{"formula": "theta-Al₂O₃", "case": "Si–Hf complex (Si_Al–Hf_Al), charge -1, spin 1/2, on the Al site with 4 O at a mean 1.77 Å and the Al site with 6 O at a mean 1.93 Å, about Cs symmetry, nucleus: O with 2 Al at 1.76 to 1.78 Å and 1 Hf at 2.04 Å, 2.04 Å from the atom with the most spin, mean of 2 alike", "xc": "HSE06", "smallest-magnitude principal value of the ¹⁷O hyperfine tensor [MHz]": -21.7, "oxygen-17 hyperfine interaction tensor eigenvalue with the middle absolute value [MHz]": -21.8, "largest-magnitude principal value of the ¹⁷O hyperfine tensor [MHz]": -44.7, "core correction A1c to the ¹⁷O Fermi-contact hyperfine coupling [MHz]": 4.92}
{"formula": "monoclinic HfO2", "sg": "P21/c", "case": "Al on Hf's site next to Ta on Hf's site, charge -1, spin 1/2, about C1 symmetry, nucleus: O with 1 Ta at 2.03 Å and 2 Hf at 2.08 to 2.09 Å, 2.03 Å from the atom with the most spin", "xc": "HSE06", "smallest-magnitude principal value of the ¹⁷O hyperfine tensor [MHz]": -5.87, "oxygen-17 hyperfine interaction tensor eigenvalue with the middle absolute value [MHz]": 7.50, "largest-magnitude principal value of the ¹⁷O hyperfine tensor [MHz]": 7.58, "core correction A1c to the ¹⁷O Fermi-contact hyperfine coupling [MHz]": 1.68}